Formula & Space group & Case & Theory & Remark & Result \\
\hline
gas-phase reaction Hf(N(CH3)2)3Cp + cyclo[CH2SiH2CH2SiH2] → Hf(CH2SiH2CH2SiH2(cyclo[CHCHCHCHCH]))(N(CH3)2)3 & - & second reactant: a molecular model of a carbosilane ring of two Si; surface modeled: a low-k organosilicate & ωB97X-D3(BJ) & - & interatomic distance of the former Hf–C bond in the product 5.39 angstrom; Mayer bond order of the broken Hf-C bond in the product 0.00; product Hf-C bond length (bond formed by the reaction) 2.26 angstrom; Hf–C Mayer bond order in the product (new bond) 0.93; product Si-C bond length (bond formed by the reaction) 1.91 angstrom; Si–C Mayer bond order in the product (new bond) 0.90 \\
adsorbate-free Cu(111) & - & N atom (bonded to 2 C and Ti; N-C 1.45 to 1.46 Å, N-Ti 1.91 Å) of intact adsorbed Ti(NMe2)4, adsorbed at a surface density of 0.67 × 10¹⁴ per cm² & PBEsol ΔSCF on r²SCAN+rVV10 geometries & not checked against measurements & N 1s binding energy shift with respect to N bound to 2 C and one Ti in gas-phase TDMAT (work function of the adsorbate-free surface added) 0.22 eV \\
Mn at the symmetric [1-100] tilt grain boundary with (11-24) boundary plane in hcp Ru & - & most stable interstitial site, solute coverage of 1 atom per 0.65 nm² & DFT (r2SCAN) & this method missed its lab check & solute binding energy relative to a substitutional site in bulk Ru, negative if bound 0.34 eV \\
monoclinic HfO2 & P2_1/c & hafnium-site barium next to hafnium-site barium (BaHf–BaHf), charge -1, spin 1/2, about C1 symmetry, nucleus: O with 1 O at 2.01 Å, 2 Hf at 2.01 to 2.32 Å and 2 Ba at 2.45 to 2.57 Å, part of the defect and with the most spin & hybrid DFT (HSE06) & this charge is never the stable one & N_p↑ − N_p↓ in the atom's PAW sphere 0.461 electrons \\
a free-standing (010) film of 6 cation layers cut from polar orthorhombic (Pca21) ZrO2 & - & polar axis c, with 2 × (O replaced by NH) on each face per 27 Å² cell & HSE06 on r²SCAN+rVV10 geometries & not checked against measurements; the bare film is only metastable & substitution energy relative to the clean slab, per O replaced by NH, with NH3 as reactant and H2O as by-product (negative if exothermic) 0.839 eV \\
amorphous SiO2 of ordinary density, built by bond switching & - & reaction Si-O + HBr → Si-Br + H-O of one molecule with one Si-O bond, at one 1.62 Å bond picked for a low transition state, with the attacked Si bonded to 4 O, and the leaving O to 2 Si at an angle of 122° to the bond & r²SCAN+rVV10 & the glass is a bond-switching model & zero-point contribution to the precursor-state energy (referenced to the gas-phase molecule and pristine glass) 0.05 eV \\
Si–Cl bond scission by HF2⁻(aq) in the Si(SiH3)3–Cl cluster representing a halogen-etched Si surface & - & 3 added explicit waters, c(etchant) = 1 mol/L, along the associative path & r²SCAN-D4/SMD//B3LYP-D4 & this method missed its lab check & Gibbs energy change ΔG for forming the prereaction complex from the separated reactants at 25 °C 22.4 kJ/mol; relative Gibbs energy of TS1 (Si-F formation, 25 °C, separated reactants taken as zero) 26.1 kJ/mol; G(adduct intermediate) − G(separated reactants) at 25 °C -7.6 kJ/mol; Gibbs free energy of the product complex relative to the separated reactants at 25 °C -21.2 kJ/mol \\
oxygen vacancy (V_O) close to the interface of ZnO(11-20) with amorphous Al2O3 & - & 3-coordinated site (all Al) in amorphous Al2O3, 2.3 Å away from interface 2 & HISS & one site in one model; a nearby site is lower; a lower state of another sort isn't counted; not converged with the cell's size; a lower structure may be missing; the same calculation in HSE06 missed its lab check & U_eff (q = +1) 0.80 eV \\
Si(100)-(2×1) with a monolayer of hydrogen (one H on every dimerized Si) & - & reaction Si-H* + In(acac)3 → Si-In(acac)2* + Hacac (ligand exchange on a hydrogen-ended surface), slab area 1.18 nm² per cell & r²SCAN+rVV10 & crowded by its periodic images & TS bond length of the new H-O bond 1.45 angstrom; TS bond length of the new In-Si bond 2.91 angstrom; TS bond length of the scissile Si-H bond 1.71 angstrom; interatomic In-O distance at the TS for the shorter of two bonds that break 2.17 angstrom; interatomic In-O distance at the TS for the longer of two bonds that break 3.14 angstrom; lower limit on ν_i of the TS imaginary mode 1000 1/cm \\
C adsorbate on a stepped Rh(211) slab & - & 1.4 C/nm², most stable site & rev-vdW-DF2 & - & lowest of the three vibrational frequencies of C (host atoms fixed) 330 1/cm; vibrational wavenumber of C in the frozen host (intermediate mode of three) 565 1/cm; C vibrational frequency (highest of three modes, frozen lattice) 570 1/cm \\
V_O with added F near the a-La2O3/a-SiO2 interface & - & depth in a-La2O3 = 3.1 Å, relative to interface 1 & hybrid DFT (HSE06) & one site in one model; not checked against measurements & F binding energy at fixed charge state q = +1 (free-atom reference, positive = bound) 6.98 eV; F binding energy at fixed charge state q = 0 (free-atom reference, positive = bound) 6.98 eV \\
clean amorphous InGaZnO4 after addition of HBr at 1.7 nm⁻² & - & recoil ejection of Br from the surface, Br coordinated to 1 Ga of the surface and sitting 0.52 Å below the top atom, one run after a 4.917 eV kick straight out along the normal, lateral cell area 1.16 nm², 0 K & r²SCAN molecular dynamics & a learned potential made the glass & normal translational energy E_n of Br at time 176.8 fs 0.64 eV \\